Computed values

Calculations on a-Se0.35Te0.34Sb0.31 with r2SCAN+rVV10 (remark: a learned potential made the glass) yield a harmonic specific heat at 500 K of 0.227 J g⁻¹ K⁻¹ and a harmonic specific heat at 600 K of 0.228 J g⁻¹ K⁻¹.
With r2SCAN+rVV10, we obtain for amorphous hafnium silicon oxynitride (Si/(Hf+Si) = 0.15, N/(N+O) = 0.42) (remark: a learned potential made the glass) a minimum thermal conductivity κ_min at 300 K from the Cahill model of 0.92 W m⁻¹ K⁻¹, a high-temperature amorphous limit of thermal conductivity (Cahill–Pohl) of 1.0 W m⁻¹ K⁻¹, a longitudinal sound velocity of 4.87 km/s and a transverse sound velocity vt of 2.55 km/s.
With r2SCAN+D3, we obtain for a-Te0.55As0.45 (remark: a learned potential made the glass) a formation energy E_f of 0.112 eV/atom.
Calculations on amorphous B51N35C14 at 2.341 g/cm³ with r2SCAN+rVV10 (remark: a learned potential made the glass) yield an average Z*(B) of 1.90 e, an average Z*(C) of -1.39 e and an average Z*(N) of -2.24 e.
With r2SCAN+rVV10, we obtain for a-S0.65Ge0.21Te0.14 (remark: a learned potential made the glass) an average Z*(Ge) of 2.56 e, an average Z*(S) of -1.00 e and an average Z*(Te) of 0.83 e.
Calculations on a-Hf0.77Si0.09Zr0.09Ta0.05O2.02 with r2SCAN (remark: a learned potential made the glass) yield a static dielectric constant of 18.807.
Calculations on a-Zr-N-Ta (40 at.% N and 10 at.% Ta, balance Zr) with r2SCAN (remark: a learned potential made the glass; some cells are partly ordered; this method failed its lab check) yield a κ_tot(300 K) of 3.10 W m⁻¹ K⁻¹, an electronic contribution to the thermal conductivity at 300 K of 2.54 W m⁻¹ K⁻¹ and a vibrational thermal conductivity κ_vib (300 K) of 0.56 W m⁻¹ K⁻¹.
With r2SCAN+rVV10, we obtain for amorphous Hf89Al11 oxynitride with 43% N (remark: a learned potential made the glass) a material density of 9.40 g/cm³.
With r2SCAN+rVV10, we obtain for amorphous silicon lanthanum oxynitride (La/(Si+La) = 0.34, N/(N+O) = 0.26) (remark: a learned potential made the glass) a material density of 4.17 g/cm³.
With r2SCAN with HSE06's shift, we obtain for a-S0.85As0.09Se0.06 (remark: a learned potential made the glass) a n(1550 nm) of 2.162.
Calculations on a-La0.51Al0.36Si0.13O1.56 with HSE06 (remark: a learned potential made the glass) yield a computed band gap including tail states of 5.236 eV.
Calculations on amorphous silicon-nitrogen-hydrogen (52 at.% Si, 34 at.% N and 14 at.% H, 2.393 g/cm3) with r2SCAN+rVV10 (remark: a learned potential made the glass) yield an ion-clamped dielectric constant of 7.04 and a static dielectric constant of 10.1.
With r2SCAN+rVV10, we obtain for amorphous Sb32Ge5Se63 (remark: a learned potential made the glass) a material density of 5.070 g/cm³, a modulus of elasticity in tension of 19.870 GPa, a mean bond length ⟨d⟩ of 2.595 Å and a ΔEf of -0.180 eV/atom.
Calculations on C at the Ge position in a-O-Ge (33.3 at.% Ge, balance O) (average over sites) with r2SCAN (remark: the same calculation in HSE06 failed its lab check; a learned potential made the glass) yield a trap level Et − Ev (+1/0) of 0.26 eV, a trap level Et − Ev (0/-1) of 4.50 eV, a trap level Et − Ev (-1/-2) of 3.12 eV and a trap level Et − Ev (0/-2) of 3.95 eV.
With r2SCAN, we obtain for As at the Si position in a-O-La-Si (18.2 at.% La and 18.2 at.% Si, balance O) (site-averaged, EF at the VBM, relative to black As and elemental Si) (remark: the same calculation in HSE06 failed its lab check; a learned potential made the glass) a formation energy for q = +1 of 3.34 eV, a formation energy for q = 0 of 6.06 eV and a formation energy for q = -1 of 7.34 eV.
With r2SCAN, we obtain for Co0.77Y0.23 metallic glass (remark: a learned potential made the glass; this method failed its lab check) a vibrational thermal conductivity κ_vib (300 K) of 0.65 W m⁻¹ K⁻¹.
With r2SCAN with HSE06's shift, we obtain for a-Zn0.66In0.29Si0.05O1.2 (remark: a learned potential made the glass) a n(633 nm) of 2.088.
Calculations on a-Al0.39Hf0.25Sr0.21Y0.15O1.52 with r2SCAN+rVV10 (remark: a learned potential made the glass) yield a harmonic specific heat at 100 K of 0.173 J g⁻¹ K⁻¹, a harmonic specific heat at 150 K of 0.258 J g⁻¹ K⁻¹, a harmonic specific heat at 200 K of 0.326 J g⁻¹ K⁻¹, a harmonic specific heat at 250 K of 0.378 J g⁻¹ K⁻¹, a harmonic specific heat at 300 K of 0.417 J g⁻¹ K⁻¹ and a harmonic specific heat at 400 K of 0.468 J g⁻¹ K⁻¹.
With HSE06, we obtain for Se on In's site in amorphous In2O3 (remark: this method failed its lab check; a learned potential made the glass) a CTL standard deviation across sites, (+3/+2), relative to E_VBM of 0.32 eV, a CTL standard deviation across sites, (+2/+1), relative to E_VBM of 0.24 eV and a CTL standard deviation across sites, (+3/+1), relative to E_VBM of 0.22 eV.
With r2SCAN+rVV10, we obtain for amorphous hafnium barium silicon lanthanum oxynitride (Ba/(Hf+Ba+Si+La) = 0.24, Si/(Hf+Ba+Si+La) = 0.18, La/(Hf+Ba+Si+La) = 0.08, N/(N+O) = 0.42) (remark: a learned potential made the glass) an average Z*(Ba) of 2.81 e, an average Z*(Hf) of 4.26 e, an average Z*(La) of 4.11 e, an average Z*(N) of -2.92 e, an average Z*(O) of -2.41 e and an average Z*(Si) of 3.15 e.
Calculations on a-Al0.42Si0.41Ta0.17O1.88 with a learned potential yield a mass density ρm of 3.384 g/cm³, an atom density of 70.083 atoms/nm³ and an average cation CN of 4.289.
Calculations on a-SiO2-Na2O-CaO-MgO-Al2O3 (molar ratio 55:25:11:8:1) with r2SCAN+rVV10 (remark: a learned potential made the glass; the cells have voids) yield a material density of 2.54 g/cm³.
With r2SCAN, we obtain for a-Ti0.67N0.17Zn0.16 (remark: a learned potential made the glass) a material density of 5.145 g/cm³, a mean coordination of 11.356, a mean bond length ⟨d⟩ of 2.738 Å and a ΔEf of -0.612 eV/atom.
With a learned potential, we obtain for a-Si0.53Sc0.27Al0.2O1.77 a mass density ρm of 2.680 g/cm³, an atom density of 73.578 atoms/nm³ and an average cation CN of 4.472.
Calculations on Mg0.7Zn0.27Au0.03 metallic glass with r2SCAN (remark: a learned potential made the glass) yield a harmonic specific heat at 100 K of 0.391 J g⁻¹ K⁻¹, a harmonic specific heat at 150 K of 0.491 J g⁻¹ K⁻¹, a harmonic specific heat at 200 K of 0.539 J g⁻¹ K⁻¹, a harmonic specific heat at 250 K of 0.565 J g⁻¹ K⁻¹, a harmonic specific heat at 300 K of 0.579 J g⁻¹ K⁻¹ and a harmonic specific heat at 400 K of 0.595 J g⁻¹ K⁻¹.
Calculations on a-Ge0.37Te0.3S0.19Se0.14 with r2SCAN+rVV10 (remark: a learned potential made the glass; its conductivities tend to be high) yield a minimum thermal conductivity κ_min at 300 K from the Cahill model of 0.29 W m⁻¹ K⁻¹, a high-temperature amorphous limit of thermal conductivity (Cahill–Pohl) of 0.29 W m⁻¹ K⁻¹, a longitudinal sound velocity of 2.42 km/s and a transverse sound velocity vt of 1.35 km/s.
Calculations on a-In0.38Sn0.34W0.18Si0.1O1.99 with r2SCAN+rVV10 (remark: a learned potential made the glass) yield an ion-clamped dielectric constant of 3.98 and a static dielectric constant of 14.0.
Calculations on amorphous silicon zirconium oxynitride (Zr/(Si+Zr) = 0.25, N/(N+O) = 0.59) with r2SCAN+rVV10 (remark: a learned potential made the glass; this method failed its lab check; its conductivities tend to be low) yield an Allen-Feldman thermal conductivity at 300 K of 0.963 W m⁻¹ K⁻¹ and a thermal diffusivity κ/(ρc) at 300 K of 0.471 mm²/s.
With r2SCAN, we obtain for amorphous silicon strontium boron magnesium oxynitride (Sr/(Si+Sr+B+Mg) = 0.25, B/(Si+Sr+B+Mg) = 0.22, Mg/(Si+Sr+B+Mg) = 0.07, N/(N+O) = 0.42) (remark: a learned potential made the glass) a static dielectric constant of 8.787.
With r2SCAN+rVV10, we obtain for amorphous silicon-carbon-hydrogen (13 at.% Si, 76 at.% C and 11 at.% H, 2.265 g/cm3) (remark: a learned potential made the glass; this method failed its lab check; its conductivities tend to be low) an Allen-Feldman thermal conductivity at 600 K of 1.55 W m⁻¹ K⁻¹.
With r2SCAN, we obtain for amorphous Fe76Ta13W11 (remark: a learned potential made the glass; this method failed its lab check) a vibrational thermal conductivity κ_vib (300 K) of 0.61 W m⁻¹ K⁻¹.
With r2SCAN with HSE06's shift, we obtain for a-Te0.56Si0.44 (remark: a learned potential made the glass) a n(1550 nm) of 3.007.